rutile SnO2 (space group P42/mnm), vacancy of Sn next to interstitial H, charge -2, spin 1/2, about C1 symmetry, nucleus: Sn with 6 O at 2.05 to 2.08 Å, 4.0 Å from the atom with the most spin by hybrid DFT (HSE06) (remark: the isotropic part lacks core polarization) => ¹¹⁹Sn isotropic hyperfine parameter 18.9 MHz, ¹¹⁹Sn dipolar hyperfine coupling T (A∥ = a_iso + 2T) -0.34 MHz